At the rev-vdW-DF2 with spin-orbit coupling level, a 5-layer stack of InSe in AbbA CaaC BccB CaaC AbbA stacking (sites labeled bottom to top, uppercase for anions and lowercase for cations) (remark: not checked against measurements) shows a ΔV (electrostatic potential averaged over atomic sites, layer 2 − layer 1, counted from the bottom) of 30.5 mV, a ΔV (electrostatic potential averaged over atomic sites, layer 3 − layer 2, counted from the bottom) of 12.9 mV, a ΔV (electrostatic potential averaged over atomic sites, layer 4 − layer 3, counted from the bottom) of -12.9 mV and a ΔV (electrostatic potential averaged over atomic sites, layer 5 − layer 4, counted from the bottom) of -30.5 mV.
According to optB86b-vdW, a 3-layer stack of α-In2Se3-type In2S3 (fourfold side up) in AcBbA BaCcB CbAaC stacking (sites labeled bottom to top, uppercase for anions and lowercase for cations) (remark: not checked against measurements; rough, as the gap is nearly or fully closed) has a ΔV (electrostatic potential averaged over atomic sites, layer 2 − layer 1, counted from the bottom) of 729.2 mV and a ΔV (electrostatic potential averaged over atomic sites, layer 3 − layer 2, counted from the bottom) of 757.3 mV.
According to rev-vdW-DF2, a 5-layer MoSe2 with stacking sequence AbA-BcB-AbA-BcB-CaC (sites labeled bottom to top, uppercase for anions and lowercase for cations) (remark: not checked against measurements) has a ΔV (electrostatic potential averaged over atomic sites, layer 2 − layer 1, counted from the bottom) of -40.6 mV, a ΔV (electrostatic potential averaged over atomic sites, layer 3 − layer 2, counted from the bottom) of 49.9 mV, a ΔV (electrostatic potential averaged over atomic sites, layer 4 − layer 3, counted from the bottom) of -52.7 mV and a ΔV (electrostatic potential averaged over atomic sites, layer 5 − layer 4, counted from the bottom) of -63.3 mV.
According to HSE06 on r2SCAN+rVV10 geometries, a 6-layer stack of WSe2 in AbA BcB AbA BcB CaC BcB stacking (sites lettered from the bottom, anions in capitals) (remark: not checked against measurements) has a ΔV (electrostatic potential averaged over atomic sites, layer 2 − layer 1, counted from the bottom) of -36.1 mV, a ΔV (electrostatic potential averaged over atomic sites, layer 3 − layer 2, counted from the bottom) of 44.8 mV, a ΔV (electrostatic potential averaged over atomic sites, layer 4 − layer 3, counted from the bottom) of -45.6 mV, a ΔV (electrostatic potential averaged over atomic sites, layer 5 − layer 4, counted from the bottom) of -45.5 mV and a ΔV (electrostatic potential averaged over atomic sites, layer 6 − layer 5, counted from the bottom) of 36.1 mV.
According to optB86b-vdW, a 4-layer stack of GaSe in AbbA BccB CaaC BccB stacking (sites lettered from the bottom, anions in capitals) (remark: not checked against measurements) has a ΔV (electrostatic potential averaged over atomic sites, layer 2 − layer 1, counted from the bottom) of -12.8 mV, a ΔV (electrostatic potential averaged over atomic sites, layer 3 − layer 2, counted from the bottom) of -24.4 mV and a ΔV (electrostatic potential averaged over atomic sites, layer 4 − layer 3, counted from the bottom) of 13.7 mV.
According to r2SCAN+rVV10, a 6-layer stack of MoS2 in AbA BcB CaC AbA CaC BcB stacking (sites lettered from the bottom, anions in capitals) (remark: not checked against measurements) has a ΔV (electrostatic potential averaged over atomic sites, layer 2 − layer 1, counted from the bottom) of -46.7 mV, an areal density of electrons transferred upward from layer 1 to layer 2 of 1.67 ×10¹² cm⁻², a ΔV (electrostatic potential averaged over atomic sites, layer 3 − layer 2, counted from the bottom) of -55.9 mV, an areal density of electrons transferred upward from layer 2 to layer 3 of 1.76 ×10¹² cm⁻², a ΔV (electrostatic potential averaged over atomic sites, layer 4 − layer 3, counted from the bottom) of -55.1 mV and an areal density of electrons transferred upward from layer 3 to layer 4 of 1.78 ×10¹² cm⁻².
According to rev-vdW-DF2, a 6-layer stack of BN in Ab Ca Ab Ca Ab Bc stacking (sites labeled bottom to top, uppercase for anions and lowercase for cations) (remark: not checked against measurements) has a ΔV (electrostatic potential averaged over atomic sites, layer 2 − layer 1, counted from the bottom) of -102.8 mV, a ΔV (electrostatic potential averaged over atomic sites, layer 3 − layer 2, counted from the bottom) of 132.0 mV, a ΔV (electrostatic potential averaged over atomic sites, layer 4 − layer 3, counted from the bottom) of -130.8 mV, a ΔV (electrostatic potential averaged over atomic sites, layer 5 − layer 4, counted from the bottom) of 134.7 mV and a ΔV (electrostatic potential averaged over atomic sites, layer 6 − layer 5, counted from the bottom) of 108.0 mV.